DFT results

atomic Si adsorbed on Si-terminated tetragonal MoSi2(112) precovered with 14.5 O per nm² (1.24 nm² cell) was studied in rev-vdW-DF2 (remark: the surface itself rearranges; the layer rearranges into a higher form than its reference, and a lower one may exist; the layer has a lower arrangement that the search missed; may include a further rebuilding of the surface), where its net Bader charge on the adsorbate equals -0.05 e, its work function change on adsorption equals -0.43 eV and its highest harmonic wavenumber of the adsorbate equals 374 cm-1.
Within rev-vdW-DF2 with HSE06 band edges, C on O's site in B-Nb2O5 (C2/c) (on the 8f site with 2 Nb neighbours at a mean 1.94 Å, with the pure elements as reservoirs) (remark: a lower state may be missing; an unsure finite-size correction; not checked against measurements) is found to have a formation energy with Fermi level in mid gap of 1.30 eV and a most stable charge with Fermi level in mid gap of 6 e.
Within r2SCAN meta-GGA, a H interstitial defect neighboring a F-for-O substitution in zircon (ZrSiO4) (charge -1, C1 symmetry, local vibrational mode: the 3rd highest of 4, a bend or wag of H across its bond to Si, in a phonon gap) (remark: its lab check passed, but had no case like this; a nearby empty level may soften the modes too much) is found to have a harmonic wavenumber of 831 cm-1.
The reaction O-H* + Si(nPr)Cl3 → O-SiCl3* + C3H8 (first ligand exchange) on OH-terminated α-cristobalite SiO2(101), 4.9 single SiOH/nm² (lateral cell area of 1.63 nm²) was studied in HSE06-D3(BJ)//r2SCAN+rVV10 (remark: not checked against measurements), where its adsorption energy before reaction (negative if bound) equals -0.67 eV, its reaction energy (from the separated reactants to the separated products) equals -1.31 eV, its reaction energy (from the separated reactants to the separated products, at the best site found) equals -1.38 eV, its reaction energy (from the separated reactants to the adsorbed products, before desorption) equals -1.64 eV and its desorption energy of the gaseous product equals 0.33 eV.
the reaction SiOC(CH3)(CHC(CH3)(O))* → acac* + Si* on Si-terminated PtSi(011) (axes b < a < c) (acac: acetylacetonate) was studied in harmonic transition-state theory on RPBE//rev-vdW-DF2 (remark: the barrier may be too low, as DFT didn't follow the whole path; a much lower path may exist), where its log10 of the forward rate constant in s⁻¹ (200 °C) equals -0.4, its log10 of the forward rate constant in s⁻¹ (300 °C) equals 2.1, its log10 of the forward rate constant in s⁻¹ (400 °C) equals 3.9 and its log10 of the backward rate constant in s⁻¹ (300 °C, per site at unit coverages) equals 1.6.
CH3CH(CH3)OH on Mo(110) was studied in RPBE//rev-vdW-DF2 (remark: the same calculation in rev-vdW-DF2 missed its lab check), where its adsorption energy (negative if bound) equals -0.13 eV and its formation energy (against CH4(g), H2O(g) and H2(g)) equals 2.46 eV.
Within ωB97X-D3(BJ), the vapor-phase oxidative addition (OA) step PtCl2(CO)2 + HCl → PtHCl3(CO)2 is found to have a Hirshfeld charge on the Pt in the first reactant of 0.33 e, a Cl-H distance (reacting bond in the second reactant) of 1.28 Å, a Cl-H Mayer bond order (reacting bond in the second reactant) of 0.99 and a Hirshfeld charge on the Cl in the second reactant of -0.13 e.
Within rev-vdW-DF2, the (100) surface of Al3Sc (Pm-3m) (outer planes as cut: AlSc/Al2/AlSc/Al2 at depths of 0.0/2.0/4.1/6.1 Å) (remark: not checked against measurements) is found to have a work function of 3.91 eV.
Within r2SCAN+rVV10, benzaldehyde adsorbed on Si0.5Ge0.5(100)-(2×1), with one H on each dimer atom (molecular adsorption, coverage 0.82 nm⁻²) (remark: one random arrangement of the alloy; at best metastable, as a reacted form is lower in r2SCAN+rVV10) is found to have a shortest nonbonded distance from adsorbate O to surface Si of 3.15 Å.
The reaction O-H* + MoO2Cl2 → O-MoO2Cl* + HCl (first ligand exchange) on mixed OH- and H-terminated Ge(100)-(2×1), one of each on every dimer, OH all on one side of the dimer row (lateral cell area of 1.28 nm²) was studied in transition-state theory on rev-vdW-DF2//r2SCAN+rVV10 (remark: r2SCAN+rVV10 missed its lab check on barriers), where its log10 of the rate constant of crossing the barrier in s⁻¹ (from the adsorbed state, 400 °C) equals 8.7.
the gas-phase reaction PH2(NiPr2) → PH2 + NiPr2 was studied in a collision-limit estimate on ωB97M(2)//PBE0-D3(BJ) (remark: not checked against measurements), where its log10 of an upper bound on the high-pressure rate constant in s⁻¹ (200 °C) equals -11.0, its log10 of an upper bound on the high-pressure rate constant in s⁻¹ (300 °C) equals -5.8 and its log10 of an upper bound on the high-pressure rate constant in s⁻¹ (400 °C) equals -2.1.
Within PBE0-D3(BJ), gaseous [Hf(nPr)4]2 is found to have a dipole moment of 3.53 D, a HOMO energy of -6.43 eV, a computed HOMO-LUMO gap of 5.20 eV, a zero-point energy of 1940.2 kJ/mol, a standard entropy at 298 K of 1044 J/(mol K) and a harmonic wavenumber of the strongest infrared band of 3034 cm-1.